Simulation summary

optB88-vdW predicts that Ca2Cu6P5 in I4/mmm (-2.4% biaxial strain in the (001) plane, other dimensions held) has a DOS near EF (about ±0.4 eV) of 0.196 states/eV per atom.
r²SCAN predicts that Ga3Al4N3As4 in Imm2 (+6.75% shear strain between [010] and [001]) has a DOS near EF (about ±0.4 eV) of 0.098 states/eV per atom, a ΔE vs. the undeformed cell of 17.48 meV atom⁻¹ and a shear stress σs of 4.900 GPa.
OFR2 gives Ta₂RuPt in Cmmm, #65 a DOS near EF (about ±0.4 eV) of 0.584 states/eV per atom.
r²SCAN predicts that Y₆PbGe₃Si₄ in P1, #1 has a DOS near EF (about ±0.4 eV) of 0.404 states/eV per atom.
r²SCAN gives Al6N4PAs in P3m1 (on the lattice of Ga6N4PAs) a DOS near EF (about ±0.4 eV) of 0.059 states/eV per atom, a modulus of rigidity (Hill average) of 68.98 GPa, a Hill-averaged Young's modulus of 170.1 GPa, a C11 of 197.6 GPa, a C12 of 49.01 GPa and a C13 of 62.18 GPa.
rev-vdW-DF2 gives AgTe₂O₅ in C2/c, #15 a DOS near EF (about ±0.4 eV) of 0.249 states/eV per atom.
GGA-PBEsol gives Cd₃Mg₂Cu₂As₄ in P3̄m1, #164 a DOS near EF (about ±0.4 eV) of 0.202 states/eV per atom.
GGA-PBEsol predicts that SnPbGe3Si in Cm (Cm order with 57% unlike pairs) (remark: doubtful: it relaxed to a cell whose proportions differ from the given one's by over 8%) has a DOS near EF (about ±0.4 eV) of 0.096 states/eV per atom and an energy relative to the Cm ordering with 71% unlike pairs of 1.565 meV atom⁻¹.